DFT results

the Σ89 (994)[1-10] symmetric tilt grain boundary in bcc Mo
functional: RPBE
remark: not checked against measurements
work of separation into two free surfaces: 3.65 J m⁻²

the hcp Ru(10-10) / 6.9 C atoms per nm² / hcp Ru(10-10) junction, listed from the bottom up, close-packed rows parallel
functional: RPBE
remark: the same calculation in r2SCAN missed its lab check; an idealized interface
work of separation W$_{sep}$ at the weakest plane: 4.21 J m⁻²

Σ11 (332)[1-10] symmetric tilt grain boundary in CsCl-type RuAl
functional: DFT-r2SCAN
remark: not checked against measurements
work of separation into two free surfaces: 4.39 J m⁻²

Σ27 (115)[1-10] symmetric tilt grain boundary in diamond-cubic Ge
functional: DFT-HSE06
remark: not checked against measurements
work of separation into two free surfaces: 1.77 J m⁻²

the (11-22)[1-100] symmetric tilt grain boundary in hcp Zr
functional: DFT-r2SCAN
remark: not checked against measurements; r2SCAN puts another bulk phase lower; a lower structure may exist; the work of separation may be too high; the boundary is a wide layer
work of separation into two free surfaces: 3.52 J m⁻²

coincidence interface of RhAl(110) with O-terminated α-quartz SiO2(0001), matched at 10:6 surface cells, rotated by 0°, SiO2 strained by 0.9% and -1.1%
functional: DFT-PBEsol
remark: the same calculation in r2SCAN missed its lab check; an idealized interface; a lower structure may exist; the partner has distorted; the bare oxygen-rich face may have a lower form; its electronic or magnetic state is unsure
work of separation with each face keeping its interfacial atoms: 4.86 J m⁻²

the (411) twin boundary in β-Sn
functional: DFT-PBEsol
remark: not checked against measurements
work of separation into two free surfaces: 0.96 J m⁻²

O-decorated bcc Mo(110)/fcc Cu(111) interface (15.5 O atoms per nm²), listed from the bottom up, matched at 11:14 surface cells, strained by up to 1.7%, each crystal's close-packed rows turned from the last one's by 4°
functional: DFT-PBEsol
remark: the same calculation in r2SCAN missed its lab check; an idealized interface; the parted faces rebuild
work of separation W$_{sep}$ at the weakest plane: 1.17 J m⁻²

(21$\bar{3}$2) twin in hcp Re
functional: RPBE
remark: not checked against measurements
work of separation into two free surfaces: 5.13 J m⁻²

Σ97 (940)[001] symmetric tilt grain boundary in fcc Al
functional: RPBE
remark: not checked against measurements
work of separation into two free surfaces: 1.36 J m⁻²

(332)[1$\bar{1}$0] symmetrical tilt grain boundary in C11b MoSi$_{2}$
functional: DFT-PBEsol
remark: not checked against measurements
work of separation into two free surfaces: 3.40 J m⁻²

the Σ3 (55-1)/(117)[1-10] asymmetric tilt grain boundary in fcc Rh
functional: RPBE
remark: not checked against measurements
work of separation into two free surfaces: 3.42 J m⁻²